DFT (PBE) gives Co2 Fe2 Ni1 (C2/m) a shortest interatomic distance d$_{min}$ of 2.458 Å. PBEsol+D3 predicts that substitutional Sr on the La site (site 2 of 2) in Au1 La4 Li1 O8 (Cmmm) (1 in 8) (remark: doubtful: the moment doesn't fit the electron count, so bands are partly filled on this k-mesh) has a theoretical maximum bandgap in the neighbourhood of the Fermi energy of 1.625 eV and a theoretical energy separation between the highest filled and lowest empty states of 0.000 eV. DFT-LDA predicts that IrO$_{2}$ (iridium dioxide) (P4$_{2}$/mnm) has a density of states N(E) averaged over approximately E$_{F}$ ± 0.4 eV of 0.491 states/eV per atom. DFT (PBEsol) gives the (10-10) surface of PdNi (R-3m) (6.1 Å film) an E$_{surf}$ of 2.03 J m⁻².